Simulation summary

the reaction cyclo[CH2CH2CH2CH2CH2CH2CH2CH]* → cyclo[CH2CH2CH2CH2CH2CH2CHCH]* + H* on Rh(211) by RPBE//rev-vdW-DF2 (remark: not checked against measurements) → reaction energy relative to isolated adsorbed species, without coadsorbate interactions -0.83 eV
a-SiO₂ (4.1 OH/nm²), reaction O-H* + Hf(MeCp)2Me(OMe) → O-Hf(MeCp)2(OMe)* + CH4 (Hf(MeCp)2Me(OMe) = methoxo(methyl)bis(methylcyclopentadienyl)hafnium), surface cell area 1.45 nm² by optB88-vdW//r2SCAN+rVV10 (remark: not checked against measurements; one patch of a glass that a learned potential made; the reference surface relaxed to a lower form; the slab has a lower form) → overall energy change of reaction from isolated reactants to isolated products -3.15 eV
the reaction CH3N(CH)CH2CN(CH3)CH3* → CH3N(C)CH2CN(CH3)CH3* + H* on Ni(111) by rev-vdW-DF2 (remark: not checked against measurements) → reaction energy relative to isolated adsorbed species, without coadsorbate interactions -0.50 eV
the reaction CH3CHCH* → CH3CCH* + H* on Al/Co-terminated CoAl(110) by rev-vdW-DF2 (remark: not checked against measurements) → reaction energy relative to isolated adsorbed species, without coadsorbate interactions -0.77 eV
m-ZrO₂(1̄11) hydroxylated with 4.5 bridging OH nm⁻², reaction C4H9S* + H2 → BuSH + H* at a full inhibitor layer of butanethiol (bound by BuSH + OH* → C4H9S* + H2O; 3.0 per nm²), surface cell area 1.33 nm² by ωB97M-V//r2SCAN+rVV10 (remark: r2SCAN+rVV10 missed its lab check on layers' densities and losses; the reference surface relaxed to a lower form; the surface rearranged as it relaxed) → ΔE, separated reactants → adsorbed products 0.63 eV, overall energy change of reaction from isolated reactants to isolated products 1.92 eV, desorption energy of the gaseous by-product 1.29 eV
amorphous Si₃N₄ surface with 4.3 NH₂ nm⁻² and 4.3 NH nm⁻², reaction N-H* + MoO2(acac)2 → N-MoO2(acac)* + Hacac (MoO2(acac)2 = bis(acetylacetonato)dioxomolybdenum) at a full inhibitor layer of acetic acid (bound by AcOH + NH2* → C2H3O2* + NH3; 4.3 per nm²), surface cell area 1.16 nm² by r2SCAN+rVV10 (remark: not checked against measurements; its edge-sharing tetrahedra may be unusually reactive; one patch of a glass that a learned potential made; the slab has a lower form) → ΔE, separated reactants → adsorbed products 0.00 eV, overall energy change of reaction from isolated reactants to isolated products 0.00 eV
surface step CH₂CH* + O* → CH₂C* + OH* on the (111) face of platinum by RPBE//rev-vdW-DF2 (remark: not checked against measurements) → reaction energy relative to isolated adsorbed species, without coadsorbate interactions -0.25 eV
otherwise clean Si(001)-2×1 at ε∥ = +1.5%, reaction H* + H* → H2(g) (recombinative desorption) at neighbouring atoms of two dimers in one row (Si-H and Si-H), 2.44 nm² supercell by HSE06-D3(BJ)//r2SCAN+rVV10 (remark: not checked against measurements; a bare dimer is flat rather than buckled in some state; on this stretched face a flat dimer may be lower) → reaction energy to the separated products 1.93 eV, pre-desorption reaction energy (to adsorbed products) 2.05 eV, desorption energy of the gaseous product -0.12 eV
bare Mo(110), reaction Ru(tmm)(CO)3 → Ru(tmm)(CO)3* (between the inhibitors; Ru(tmm)(CO)3 = tricarbonyl(trimethylenemethane)ruthenium) at a full inhibitor layer of (dimethylamino)trimethylsilane (bound by SiMe3(NMe2) → SiC5H14N* + ½ H2; 2.0 per nm²), 1.54 nm² cell by r2SCAN+rVV10 (remark: not checked against measurements; the inhibitors move aside, over an unknown barrier) → ΔE, separated reactants → adsorbed products -4.81 eV
elementary step CH₃O* + * → CH₃* + O* on Al₃Ti(110) with Al termination by r2SCAN+rVV10//rev-vdW-DF2 (remark: not checked against measurements) → reaction energy relative to isolated adsorbed species, without coadsorbate interactions -1.07 eV
NH* + O* → OH* + N* on the mixed cobalt–silicon-terminated (100) surface of CoSi by RPBE//rev-vdW-DF2 (remark: not checked against measurements) → reaction energy relative to isolated adsorbed species, without coadsorbate interactions 0.31 eV
SiH₂I₂* → SiHI₂* + H* on Co/Si-terminated CoSi₂(110) by RPBE//rev-vdW-DF2 (remark: not checked against measurements) → reaction energy relative to isolated adsorbed species, without coadsorbate interactions -0.73 eV